{"compound": "Sr2Si3Al5", "space_group": "P-4m2", "system": "on the lattice of Sr2Ga3Al5", "method": "DFT-PBEsol", "remark": "doubtful", "density of states within about 0.2 eV of the Fermi level [states/eV per atom]": 0.391}
{"compound": "Hf2TiSeS5", "space_group": "P1", "method": "optB86b-vdW", "remark": "doubtful: it includes the strain energy of another functional's geometry", "energy of formation [eV/atom]": -1.6}
{"compound": "YAuGa", "space_group": "P63mc", "system": "on the lattice of YAuSi", "method": "DFT (LDA)", "remark": "doubtful: it relaxed to a cell whose proportions differ from the given one's by over 8%", "density of states within about 0.2 eV of the Fermi level [states/eV per atom]": 0.761}
{"compound": "monoclinic ordered Zn0.5Hg0.5Se0.25S0.5Te0.25", "space_group": "Pm", "method": "N12", "highest zone-centre vibration of the computed cell [cm⁻¹]": 283.6}
{"compound": "orthorhombic Pb3 Se2 Sn2 Te3", "space_group": "Imm2", "method": "DFT-PBEsol", "volume [Å³/atom]": 31}
{"compound": "monoclinic Cd1 In6 Y3 Zn2", "space_group": "C2/m", "system": "+2% [010] uniaxial strain", "method": "DFT-HSE06", "remark": "without LO-TO splitting", "top optical phonon [cm-1]": 184}
{"compound": "monoclinic S3 Se3 Sn1 W2", "space_group": "Cm", "system": "+1.6% (001) biaxial strain", "method": "r²SCAN+D3(BJ)", "volume [Å³/atom]": 21}
{"compound": "HgZnSTe", "space_group": "I212121", "method": "DFT (LDA)", "lowest optical phonon at the zone centre (negative if imaginary) [cm⁻¹]": 36.89}
{"compound": "tetragonal Cu2 O2 Sr1", "space_group": "I41/amd", "method": "DFT-HSE06", "computed smallest direct gap [eV]": 3.231, "lab value": "optical gap 3.3 eV (tetragonal, direct, approximate)"}
{"compound": "trigonal ordered Rb3TeSe0.5S0.5", "space_group": "P3", "method": "DFT-PBEsol", "volume [Å³/atom]": 40}
{"compound": "triclinic ordered CuInS0.5TeSe0.5", "space_group": "P1", "method": "DFT-PBEsol", "transverse speed of sound in a polycrystal [km/s]": 1.961, "elastic Debye temperature [K]": 221.8}
{"compound": "tetragonal ordered Cs0.5Rb0.5CaSb", "space_group": "P4mm", "method": "DFT (LDA)", "computed band gap [eV]": 1.5}
{"compound": "SrMgAgZn", "space_group": "R3m", "method": "MACE-MPA-0 (machine-learned potential)", "energy of formation [eV/atom]": -0.2}
{"compound": "rock-salt MgSe", "space_group": "Fm-3m", "system": "+5.4% shear strain between [110] and [001]", "method": "G0W0+BSE", "refractive index at 589 nm with excitons": 2.693, "lab value": "unstrained MgSe (halite type, Fm-3m): refractive index 2.48 (at 589 nm)"}
{"compound": "B3AlN3As", "space_group": "Cm", "method": "DFT-HSE06", "volume [Å³/atom]": 9}
{"compound": "orthorhombic Mo1 N2 Ti3", "space_group": "Imm2", "method": "revTPSS", "remark": "doubtful: it includes the strain energy of another functional's geometry", "energy of formation [eV/atom]": -1.1}
{"compound": "monoclinic Ag3 Au1 C4 N4 S4", "space_group": "Pm", "method": "PET-OMAD-S+D3(BJ) (machine-learned potential)", "remark": "doubtful: it relaxed to a cell whose proportions differ from the given one's by over 8%", "volume [Å³/atom]": 17}
{"compound": "tetragonal Mg1 S2 Se1 Sn2", "space_group": "I4/mmm", "method": "DFT-PBEsol", "remark": "doubtful: the cell is unstable against strain in DFT", "elastic constant C11 [GPa]": 101.9, "elastic constant C12 [GPa]": 53.99, "elastic constant C13 [GPa]": 23.07, "elastic constant C33 [GPa]": 105.1, "elastic constant C44 [GPa]": -26.71}
{"compound": "monoclinic Ba2 Bi2 S5", "space_group": "C2/m", "method": "AM05", "energy of formation [eV/atom]": -1.2}
{"compound": "cubic Au1 Mg1 Ti1 Zn1", "space_group": "F-43m", "method": "DFT-PBEsol", "density of states within about 0.2 eV of the Fermi level [states/eV per atom]": 0.537, "mean Fermi velocity [10⁵ m/s]": 3.857, "shear modulus (Hill average) [GPa]": 46.13, "Young's modulus (Hill average) [GPa]": 121.8, "elastic constant C11 [GPa]": 138.4, "elastic constant C12 [GPa]": 100.3}
{"compound": "trigonal ordered Mg0.25Zn0.75O", "space_group": "P3m1", "system": "+1.5% [0001] uniaxial strain", "method": "DFT-r2SCAN", "volume [Å³/atom]": 12}
{"compound": "rhombohedral rubidium hexachlorozirconate", "space_group": "R-3", "system": "+1.2% (11-20) biaxial strain", "method": "r²SCAN+D3(BJ)", "remark": "without LO-TO splitting", "top optical phonon [cm-1]": 331}
{"compound": "orthorhombic Na1 Se1 Te1 Y1", "space_group": "I212121", "system": "-0.8% (001) biaxial strain", "method": "PET-MAD-S 1.6 (machine-learned potential)", "volume [Å³/atom]": 33}
{"compound": "rock-salt scandium monoselenide", "space_group": "Fm-3m", "system": "-0.75% (110) biaxial strain", "method": "DFT-r2SCAN", "lowest optical phonon at the zone centre (negative if imaginary) [cm⁻¹]": 238.1}
{"compound": "orthorhombic ordered Ba0.5Ca0.5NiRuGe2", "space_group": "C222", "method": "DFT-r2SCAN", "density of states within about 0.4 eV of the Fermi level [states/eV per atom]": 0.404, "highest zone-centre vibration of the computed cell [cm⁻¹]": 283.6, "energy of mixing from CaNiRuGe2 and BaNiRuGe2 in the I-4m2 structure [meV/atom]": 47.55}
{"compound": "rhombohedral Al1 Bi1 O6 Zn2", "space_group": "R3", "method": "DFT (LDA)", "remark": "doubtful: it includes the strain energy of another functional's geometry", "energy of formation [eV/atom]": -1.9}
{"compound": "orthorhombic Al2 Ir1 Y1", "space_group": "Cmcm", "method": "DFT-HSE06", "remark": "without LO-TO splitting", "top optical phonon [cm-1]": 358}
{"compound": "tetragonal Al3 Ga2 In1 P6", "space_group": "P-4m2", "system": "external pressure of 1 GPa", "method": "DFT-PBEsol", "volume [Å³/atom]": 21}
{"compound": "tetragonal ordered In2Sb0.5P0.5Bi", "space_group": "I-4", "system": "+2% (001) biaxial strain", "method": "DFT-r2SCAN", "lattice constant a [Å]": 6.628, "lattice constant c [Å]": 12.62, "density [g/cm³]": 6.172, "mean distance to the nearest neighbour [Å]": 2.720, "shortest distance from Sb to its first shell of neighbours [Å]": 2.846, "longest distance from Sb to its first shell of neighbours [Å]": 2.846}
{"compound": "monoclinic O1 Sb2 Se2", "space_group": "C2/m", "method": "HSE06+D3(BJ)", "computed band gap [eV]": 1.3}
{"compound": "tetragonal Ta5 V1", "space_group": "P4/mmm", "system": "uniaxial strain ∥ [110]: +3%, transverse dimensions constant", "method": "DFT-r2SCAN", "lowest optical phonon at the zone centre (negative if imaginary) [cm⁻¹]": 51.68}
{"compound": "cubic ordered Cd0.75Hg0.25Se", "space_group": "Pm-3m", "method": "DFT-r2SCAN", "remark": "doubtful: the cell and its end members may not have kept one structure", "energy of mixing from CdSe and HgSe in the Fm-3m structure [meV/atom]": 4.530}